Computed values

Calculations on monoclinic LuSc3C2F4 in Cm with DFT (PBEsol) (remark: doubtful) yield an electron effective mass of 0.58 m0.
With PET-OMat-S (machine-learned potential), we obtain for the tetragonal VMoRu(100) surface in P4/nmm (d_slab = 7.5 Å) a specific surface energy of 2.84 J m-2.
Calculations on monoclinic FeCo4Ni8 in C2/m with EAM (force field) yield a V/N of 11.0 A^3/atom.
Calculations on the monoclinic SrSb2(010) surface in P21/m (d_slab = 13.0 Å) with DFT (PBEsol) yield a specific surface energy of 0.57 J m-2.
With DFT (PBEsol), we obtain for the (10-10) surface of Pd6Ge2Sb in P-62m (18.5 Å film) a specific surface energy of 1.48 J m-2.
With PET-OMat-S (machine-learned potential), we obtain for As substituting for Se in triclinic CaCu2Sb2O4Se2 in P-1 (1 out of 8) (remark: doubtful: it includes the strain energy of another functional's geometry) a ΔE_sub of 0.84 eV.
Calculations on the monoclinic PtAgO2(110) surface in C2/m (d_slab = 8.8 Å) with HISS (remark: doubtful: it includes the strain energy of another functional's geometry) yield a specific surface energy of 2.32 J m-2.
With DFT (LDA), we obtain for the monoclinic SrY2Ni4Ga2(001) surface in C2/m (d_slab = 7.8 Å) an electron work function of 3.32 eV.
With DFT (LDA), we obtain for a slab model of the (100) surface of SrIn2Bi (~10 Å thick, indexed on the ordered crystal's axes) an electron work function of 3.68 eV.
With hybrid DFT (HSE06), we obtain for the neutral Rb vacancy (12-fold site) in monoclinic Rb5H3Cl2 in C2/m (30-atom supercell, referenced to the pure elements) (remark: doubtful: it includes the strain energy of another functional's geometry) an energy of formation of 3.30 eV.
Calculations on orthorhombic ordered Sc0.6In0.2Ga0.2N in Imm2 with PET-MAD-S 1.6 (machine-learned potential) (remark: without LO-TO splitting) yield a highest-frequency Γ mode without LO–TO splitting of 659 1/cm.
With DFT (r2SCAN), we obtain for the orthorhombic La2Rh2Pd(100) surface in Immm (d_slab = 9.1 Å) a DOS near E_F (about ±0.2 eV) of 0.591 states/eV per atom.
With MEAM (force field), we obtain for the rhombohedral V5Co8(10-11) surface in R-3m (d_slab = 3.9 Å) a specific surface energy of 2.16 J m-2.
Calculations on cubic Ta3Ir in Pm-3n with PET-OMat-S (machine-learned potential) yield a V/N of 17.3 A^3/atom.
Calculations on half-Heusler TiNiGe in F-43m with GW (G0W0@r2SCAN) yield a calculated electronic band gap of 1.12 eV.
With optB86b-vdW, we obtain for a neutral Te interstitial in HgZn2Te3 in Pm (24-atom cell, from the pure elements) (remark: doubtful: it includes the strain energy of another functional's geometry) an energy of formation of 2.06 eV.
Calculations on orthorhombic CaNi3PdGa6 in Amm2 with DFT (r2SCAN) yield a DOS near E_F (about ±0.4 eV) of 0.369 states/eV per atom, a Voigt–Reuss–Hill shear modulus of 47.83 GPa, a Hill Young's modulus E_H of 126.3 GPa, a ΔE_mix vs. P-6m2 CaPd4Ga6 and P-6m2 CaNi4Ga6 of -1.993 meV atom⁻¹, a Voigt-Reuss-Hill Poisson ratio ν_VRH of 0.320 and a longitudinal acoustic velocity (polycrystalline average) of 4.956 km/s.
With MACE-MPA-0 (machine-learned potential), we obtain for tetragonal MnAl2Ga in P42/mnm an incompressibility of 96 GPa.
Calculations on Sc2CF2 MXene in P-3m1 with BLYP yield a calculated electronic band gap of 1.08 eV.
With DFT (PBEsol), we obtain for La3YBi2Sb2 in Cmmm a V/N of 33.2 A^3/atom.
Calculations on the neutral N vacancy (site 5 of 5) in orthorhombic Hf3Zr3CN5 in Pmm2 (24-atom supercell, referenced to the pure elements) with hybrid DFT (HSE06) (remark: doubtful: it includes the strain energy of another functional's geometry) yield an energy of formation of 3.19 eV.
Calculations on a neutral Mg vacancy (next to 1 Cu, 2 Ir, 5 La and 4 Mg) in Mg4La2IrCu in Amm2 (24-atom cell, from the pure elements) with DFT (r2SCAN) yield an energy of formation of 1.76 eV.
Calculations on a two-dimensional (2D) nanosheet of ordered PtS0.5Se1.5 with DFT (r2SCAN) (remark: doubtful) yield an ionization potential of 6.19 eV.
With PET-OMAD-S (machine-learned potential), we obtain for the neutral Al vacancy (site 1 of 3) in tetragonal MoRu4Al3 in P4/mmm (32-atom supercell, referenced to the pure elements) an energy of formation of 4.05 eV.